Simulation summary

crystal; symmetry; system; method; remark; result
decomposition of SiClF3* into SiClF2* and F* over Ni/Si-terminated NiSi(010) (lattice constants ordered b < a < c); -; -; harmonic transition-state theory on RPBE//rev-vdW-DF2; -; "log10 of the backward rate constant in site⁻¹ s⁻¹ at 300 °C and unit coverages -0.6; log10 of the reactive sticking coefficient at 300 °C -14.2"
a-InGaZnO4 at a low density of 5.53 g/cm³; -; "O atom (bonded to 1 Ga and 2 Zn; to 1 Ga and 3 Zn without the defect; 3.54 Å from the defect) at an O vacancy (charge +2; the missing O was bonded to 1 Ga and 3 Zn; nearest metals Ga at 2.3 Å, Zn at 2.6 Å, Zn at 3.1 Å, Zn at 3.5 Å and Ga at 3.6 Å)"; LAK on r2SCAN geometries; "such values missed their lab check; a learned potential made the glass"; C_Q(¹⁷O) -2.97 MHz
hydroxylated monoclinic ZrO2(-111), with 4.5 bridging OH per nm²; -; reaction O-H* + HfCp(OMe)3 → O-Hf(OMe)3* + CpH (HfCp(OMe)3 = (cyclopentadienyl)trimethoxohafnium), 1.33 nm² cell, gas at 10 Pa; transition-state theory on rev-vdW-DF2//r2SCAN+rVV10; not checked against measurements; "−kB d ln k_des/d(1/T) of the gaseous product at 250 °C 0.49 eV; log10 of the desorption rate constant of the gaseous product in s⁻¹ at 250 °C 11.2"
amorphous SiO2 with 4.1 OH per 100 Å² of surface; -; reaction OH* + OctPO3H2 → C8H18O3P* + H2O (OctPO3H2 = octylphosphonic acid), 2.90 nm² periodic slab model; r2SCAN+rVV10; "not checked against measurements; one patch of a glass that a learned potential made; the slab has a lower form"; "reaction energy from the separated reactants to the adsorbed products -1.50 eV; energy of the separated products relative to the separated reactants -1.22 eV; by-product desorption energy 0.29 eV"
polar orthorhombic (Pca21) HfO2 with La on 12.5% of the cation sites and compensating vacancies on 3.12% of the O sites; -; stress-free, one quasi-random Hf28La4O62 cell, single domain, axis 1 the long one and 3 along the polarization as counted from fluorite; r2SCAN+rVV10; not checked against measurements; "piezoelectric modulus e33 -0.33 C/m2; piezoelectric modulus e31 -0.89 C/m2; piezoelectric modulus e32 -1.06 C/m2; piezoelectric modulus e15 -0.01 C/m2; piezoelectric modulus e24 0.58 C/m2"
amorphous In-Ga-Zn-O (In:Ga:Zn = 2:3:1); -; "In atom (bonded to 5 O; 3.97 Å from the defect) at an O vacancy holding one H (charge +1; as H on metal; the missing O was bonded to 2 In, 1 Ga and 1 Zn; nearest metals Ga at 1.8 Å, In at 2.1 Å, Zn at 2.5 Å, In at 2.5 Å and In at 3.6 Å)"; r²SCAN; "such values missed their lab check, which had only other elements; a learned potential made the glass"; "¹¹⁵In NMR quadrupolar coupling parameter C_Q 189 MHz; asymmetry parameter of the nuclear quadrupole interaction 0.40"
the reactant complex of the gas-phase reaction HfCl4 + cyclo[NHSiH2NHSiH2] → Hf(NHSiH2NHSiH2Cl)Cl3; -; "singlet; second reactant: a molecular model of a silazane ring of two Si; surface modeled: silicon nitride"; PW6B95-D3(BJ)//ωB97X-D3(BJ); "not checked against measurements; a structure keeps a stray imaginary mode"; H(298 K) − ΣH(free reactants, 298 K) -87.5 kJ/mol
Au ad-cluster of 2 atoms on Ru(0001); -; adsorption only, no surface reaction; GGA-PBEsol; the same calculation in r2SCAN+rVV10 missed its lab check; energy of the heaped or upright form less the flat-lying form 1.89 eV
bare AlN(10-10); -; "surface Al atom (bonded to 3 N, and to C of the adsorbate; 0.1 Å above the adsorbate-free surface's top heavy atom) beside intact adsorbed AlMe3, coverage 1.08 per nm²"; r2SCAN+rVV10; at best metastable, as a reacted form is lower; "min. Al-N bond distance 1.88 angstrom; longest Al–N bond 1.89 angstrom; substrate–adsorbate bond distance d(Al–C) 2.06 angstrom"
β-Si3N4(0001) with mixed NH2 (6.0 per nm²) and NH (6.0 per nm²) termination; -; reaction Mo(CO)6 → Mo(CO)5* + CO (neutral ligand's displacement), 1.50 nm² simulation cell; transition-state theory on r2SCAN+rVV10; not checked against measurements; "log10(k/s⁻¹) from the adsorbed state at 300 °C 0.6; log10(k/s⁻¹) from the adsorbed state at 400 °C 2.4"
4H-SiC; P63mc; complex formed by a P substitutional on Si and an O substitutional on C (P_Si–O_C), 4H polytype, charge +2, spin 1/2, on the hexagonal site of C and the quasi-cubic site of Si, about Cs symmetry, nucleus: Si with 4 C at 1.87 to 1.91 Å, 2.91 Å from the atom with the most spin; HSE; -; "net unpaired spin inside the atomic Voronoi polyhedron 0.027 electrons; integrated s spin density inside the atomic PAW sphere 0.004 electrons; site-projected net spin of p character (PAW sphere) 0.010 electrons; integrated d spin density inside the atomic PAW sphere 0.006 electrons"
baddeleyite-type HfO2; -; complex formed by a vacancy on the O sublattice and a F substitutional on O (V_O–F_O), on O bonded to 4 Hf at 2.20 Å on average and O bonded to 3 Hf at 2.08 Å on average, magnetization 0 μB per cell at charge +1 and 1 μB per cell at charge 0; HSE; such values missed their lab check; "lattice relaxation energy in charge state +1, starting from the relaxed structure of charge state 0 0.85 eV; HR factor, q = +1, starting at the q = 0 geometry 24; effective harmonic phonon energy of the q = +1 potential energy curve in the +1/0 configuration coordinate diagram 28 meV; lattice relaxation energy in charge state 0, starting from the relaxed structure of charge state +1 0.76 eV; HR factor, q = 0, starting at the q = +1 geometry 21; effective harmonic phonon energy of the q = 0 potential energy curve in the +1/0 configuration coordinate diagram 28 meV"
MoO(NH3)(ad) → Mo(NH2)(OH)(ad) step on the Mo/N termination of β-Mo2N(001); -; -; harmonic transition-state theory on rev-vdW-DF2; this method missed its lab check on barriers; "log10 of the forward rate constant in s⁻¹ at 200 °C 1.1; log10 of the forward rate constant in s⁻¹ at 300 °C 3.1; log10 of the forward rate constant in s⁻¹ at 400 °C 4.5"
the gas-phase dissociative electron attachment e⁻ + Pt(C2H4)(CO)3 → Pt(CO)3⁻ + C2H4; -; -; PBE0-D3(BJ)//ωB97X-D3(BJ); not checked against measurements; 0 K thermochemical limit for the reaction -1.02 eV
wurtzite AlN alloyed with Sc at 50% of cation sites, where Sc-containing and Sc-free basal cation planes alternate; -; fully relaxed Al24Sc24N48 supercell, single-domain; HSE; functionals disagree widely; "d33 20.3 pm/V; piezoelectric strain coefficient d33,f of a laterally clamped film, along c 9.71 pm/V"
bond scission in C2H5* yielding C2H4* + H* on hexagonal MoSi2(10-11) terminated by Si atoms; -; -; RPBE//rev-vdW-DF2; the surface itself rearranges; reaction barrier measured from the adsorbed reactant 1.59 eV
polar orthorhombic (Pca21) ZrO2 with N on 3.12% of the anion sites and H on 3.12% of the anion sites; -; variable-cell relaxation to zero stress, Zr32O60N2H2 supercell; HSE; not checked against measurements; calculated E_gap (counting any defect levels) 4.85 eV
SrTiO3 (perovskite, 8 f.u. cell, 4 Ba in place of Sr); -; one SQS supercell, zero stress, Cc symmetry, apc ≤ bpc ≤ cpc; r2SCAN+rVV10; "not checked against measurements; the cell is polar, so this may be a frozen ferroelectric's response; omits the quantum motion that keeps real SrTiO3 non-polar; includes local shifts around the defects"; ionic polarization calculated from formal charges 18.1 μC cm⁻²
monoclinic Ga2O3; -; Y substitutional on Ga (Y_Ga), Ga(oct) site, charge state 0, [defect] = 1 × 10²⁰ cm⁻³, 300 K, Boltzmann transport in the RTA; PBEsol (partly with r2SCAN force constants) + T-matrix and Boltzmann transport; the same calculation in r2SCAN missed its lab check; "phonon frequency at 50% cumulative lattice thermal conductivity 2.0 THz; Λph at 50% cumulative κph 57 nm"
SiH3CH3 adsorbed on Si-terminated ZrSi2(021) (axes c < a < b); -; -; rev-vdW-DF2; this method missed its lab check; "adsorption energy (negative values indicate binding) -0.47 eV; formation energy referenced to gas-phase CH4, SiH4 and H2 -0.22 eV"
C2/m β-Ga2O3 with 4.17% Ce-for-Ga substitution (1.6×10²¹ dopants per cm³); -; periodically repeated neutral dopants, site with 6 O neighbors and point symmetry m, r2SCAN lattice constants of the pristine host, no SOC; TASK on r2SCAN geometries; "not checked against measurements; one dopant per cell can't show mixed charge states; dopant states pin the Fermi level, so the carrier count is an estimate"; ratio of free-electron concentration to dopant concentration 0.10
TiSi2; Fddd; vacancy-assisted Pt migration, on the Si sublattice, in a pair with one Si vacancy, cell setting with a < b < c; RPBE on r2SCAN geometries; "not checked against measurements; an upper bound; activation energies built on it missed their lab check"; "migration energy along [1-10] 1.16 eV; upper bound on the 3D migration barrier 1.24 eV; highest saddle-point energy for solute jumps, relative to the most stable solute–vacancy pair 0.80 eV"
HfF4⁻ formation by DEA to HfF4·THF with loss of THF in the gas phase; -; thf: tetrahydrofuran; ωB97M-V//ωB97X-D3(BJ); not checked against measurements; 0 K thermochemical limit for the reaction 0.69 eV
bixbyite In2O3; -; Fe substitutional on In (Fe_In), indium site of point symmetry S6, charge-neutral, total spin moment 5 μB per defect; GGA-PBEsol; -; "d_Fe–O (6 nearest O) 2.07 angstrom; Fe–O bond-stretching force constant (6 nearest O neighbours) 1.0 eV/Å²"
Ir(111), with a quarter layer of O in fcc hollows (2×2); -; "I atom (bonded to 3 Ir of the surface; accepting an H bond from O) of reacted HI (split into I (on Ir) and H (on O)), coverage 0.98 per nm²"; PBEsol ΔSCF on r2SCAN+rVV10 geometries; "its lab check passed, but had no case like this; other products may be lower"; EB(I 3d5/2) (EF = 0, calibrated to one experimental line) 619.80 eV
PdAl; P213; vacancy on the Pd sublattice (V_Pd); GGA-PBEsol; the same calculation in r2SCAN missed its lab check on diffusion in compounds; "migration barrier 2.03 eV; activation energy for diffusion (formation + migration), stoichiometric crystal at 300 °C 3.68 eV"
amorphous In-Ga-Zn-O (In:Ga:Zn = 1:4:1); -; random atom, pristine; LAK ΔSCF on r2SCAN geometries; "not checked against measurements; a learned potential made the glass"; "mean Ga 2p core-level binding-energy shift over 4 sites (relative to the Ga mean in the defect-free film) -0.07 eV; Ga 2p core-level binding energy shift relative to the Ga average in the defect-free film (minimum over 4 sites) -0.23 eV; Ga 2p binding energy minus its mean over Ga atoms in the defect-free film, highest of 4 sites 0.01 eV; Ga 2p binding energy shift scatter (1σ, 4 sites) 0.11 eV; mean In 3d core-level binding-energy shift over 4 sites (relative to the In mean in the defect-free film) -0.15 eV; In 3d core-level binding energy shift relative to the In average in the defect-free film (minimum over 4 sites) -0.46 eV"
amorphous In-Ga-Zn oxide (In:Ga:Zn = 10:1:1); -; O atom (neighbours In at 2.12 Å (which has 5 O), In at 2.14 Å (5 O), In at 2.20 Å (5 O), Zn at 2.32 Å (5 O)), defect-free, quenched sample 1; HSE06 ΔSCF on r2SCAN geometries; "not checked against measurements; a learned potential made the glass"; EB(O 1s) − ⟨EB(O 1s, defect-free film)⟩ 0.24 eV
surface step SiN(ads) → N(ads) + Si(ads) on Mo3Si(110) with Si termination; -; -; harmonic transition-state theory on optB88-vdW//rev-vdW-DF2; the same calculation in rev-vdW-DF2 missed its lab check on barriers; "log10 of the forward rate constant in s⁻¹ at 200 °C 4.1; log10 of the forward rate constant in s⁻¹ at 300 °C 5.6; log10 of the forward rate constant in s⁻¹ at 400 °C 6.7; log10 of the backward rate constant in site⁻¹ s⁻¹ at 300 °C and unit coverages 9.0"
an extra Ru atom in borophosphosilicate glass with three B and two P to 14 Si; -; charge +2, Fermi level at mid-gap, mean over cells' lowest sites; DD-PBE0 on r2SCAN geometries; "not checked against measurements; the glass is a bond-switching model"; solution energy relative to an isolated Ru atom -1.95 eV
amorphous TiN with one Ti atom replaced by Ge; -; averaged over the different sites; r²SCAN; a learned potential made the glass; "Bader charge of Ge 1.12 e; volume of the Bader basin of Ge 13.0 Å3; atomic magnetic moment of Ge 0.0 μ_B; shortest interatomic distance from Ge 1.93 angstrom"
α-AlF3(01-12) at its fivefold site; -; reaction Al(CH3)3* → Al vacancy + Al(CH3)3(g) at a top Al atom (originally bonded to 5 F), 1.92 nm² cell; ωB97M-V//r2SCAN+rVV10; "not checked against measurements; a state may be metastable; includes a rearrangement of the surface"; energy cost of releasing the etch product from the surface into the gas phase 2.29 eV